{"compound": "low-density a-InGaZnO4 model with ρ = 5.53 g·cm⁻³", "system": "O atom (bonded to 1 In, 1 Ga and 1 Zn at 1.85 to 2.10 Å), defect-free, quenched sample 5", "method": "r2SCAN", "remark": "such values missed their lab check; a learned potential made the glass", "oxygen-17 quadrupolar coupling C_Q [MHz]": 6.83, "electric field gradient asymmetry parameter": 0.48}